First-principles data

Within vdW-DF-cx, Sc3In2Al2N7 (R-3m, no. 166) (remark: doubtful: it includes the strain energy of another functional's geometry) is found to have an E_form of -1.41 eV per atom. Ti3Mo3Si4 (Amm2, no. 38) was studied in PET-OMAD-S (machine-learned potential), where its E_form equals -0.69 eV per atom.